First-principles data

Within HSE06, KLaBi2O6 (#146) is found to have a theoretical bandgap energy of 1.16 eV.
Within r2SCAN+rVV10, KPt2Po3 (#166) is found to have a theoretical bandgap energy of 0.00 eV.